Simulation summary

AgPd₅Al₉ (R3, rhombohedral) / optB88-vdW / mean density of states in a window of roughly ±0.4 eV centred on E_F 0.221 states/eV per atom
Rh2AsBi (P21/c) / MVS / mean density of states in a window of roughly ±0.4 eV centred on E_F 0.518 states/eV per atom
MnCu₂Ni (P4/mmm, tetragonal) / r²SCAN / mean density of states in a window of roughly ±0.4 eV centred on E_F 0.302 states/eV per atom / degree of spin polarisation around E_F -10.81 % / largest single-site spin moment (m_max) 3.909 μ_B
La₂Ru₅Si₄ (Fmmm, orthorhombic), neutral Si self-interstitial (Siᵢ), 33-atom cell / r²SCAN (remark: doubtful: the average over energy may be far from the value at the Fermi level itself, and can even change the other way) / mean density of states in a window of roughly ±0.4 eV centred on E_F 0.319 states/eV per atom
NiCu2Al (I4/mmm), Ge substituting for Al, 20% Ge / PBEsol / mean density of states in a window of roughly ±0.4 eV centred on E_F 0.424 states/eV per atom
NaMoCl₆ (R3̄, rhombohedral), neutral Cl self-interstitial (Clᵢ), 32-atom cell / PBEsol+SOC / mean density of states in a window of roughly ±0.4 eV centred on E_F 0.455 states/eV per atom / total magnetic moment per cell 2.977 μ_B / largest single-site spin moment (m_max) 0.853 μ_B / maximum absolute site-resolved orbital moment m_orb 0.170 μ_B
Ti₅TaIr₂ (P4̄m2, tetragonal) / PBEsol / mean density of states in a window of roughly ±0.4 eV centred on E_F 1.156 states/eV per atom
BaPt2Ga2 (P4/nmm), neutral Pt vacancy (5-fold site), 30-atom cell / PBEsol / mean density of states in a window of roughly ±0.4 eV centred on E_F 0.542 states/eV per atom